Ni2AgS4 [P2/m] by PET-OMAD-S (machine-learned potential) => volume 16 Å³ per atom
ordered Na0.5Li0.5VS2 [P-3m1], on the lattice of NaLiTa2S4 by PET-OMAD-S (machine-learned potential) => bulk modulus 56 GPa
TaScS4 [P2/m] by rVV10 => formation energy -1.5 eV per atom
ordered Zr0.5Ti1.5CoSi [Pm], on the lattice of ZrTi3Co2Ge2 by LDA => density of states within about 0.2 eV of the Fermi level 1.029 states/eV per atom